Calculated properties

Within the study of a defect (r²SCAN, against HSE06's band edges), an Ag atom occupying an In lattice site (Ag_In) in InGa3N4 [No. 8] is found to have an E_form (mid-gap Fermi level, growth conditions favoring the defect) of 4.57 eV. Within r²SCAN+rVV10, GaGe2Bi [No. 122] is found to have a density ρ of 6.49 g/cm^3, a formation energy with respect to competing phases of 108 meV per atom, an E_coh of 3.32 eV per atom and a DOS at E_F of 0.07 per eV per atom. Zn5Se4S(11-20) surface [No. 160] was studied in DFT-r2SCAN (remark: on (11−20), next to S and Zn), where its energy barrier for H2 dissociation from the molecularly adsorbed state (r²SCAN) equals 1.14 eV, its activation barrier E_a for dissociative adsorption of H2(g) calculated with the r2SCAN functional equals 1.08 eV, its DFT-r2SCAN energy of side-by-side H2 dissociation products equals 0.82 eV and its r²SCAN transition state energy for dissociative chemisorption of H2 equals 1.08 eV. The (010) surface of Ca2PO3N [Pnma] was studied in HSE06, as a correction to r²SCAN (remark: about 1.6 eV less on a face of like energy), where its ionisation potential at the HSE06 level equals 6.00 eV and its HSE06 electron affinity equals 0.58 eV. Gd3GaN(310) surface [No. 221] was studied in DFT-r2SCAN, where its surface energy γ equals 1.2 J m-2. CrB-type HfAl [Cmcm] was studied in DFT-r2SCAN, where its elongation of the equilibrium crystal habit equals 1.02, its flatness of the equilibrium crystal shape equals 1.029, its fraction of the Wulff shape covered by the predominant {hkl} family equals 40 %, its Wulff-averaged surface energy equals 1.93 J m-2, its nanoparticle formation energy (size 5 nm) equals -0.168 eV per atom and its Wulff shape sphericity Ψ equals 0.95. In32TeSe32S15 [No. 44] was studied in HSEsol, where its total magnetic moment per atom equals 0.0 Bohr magnetons per atom. Within r²SCANh, SrCa23Ti4O32 [No. 65] is found to have a mean atomic volume of 14 Å3/atom.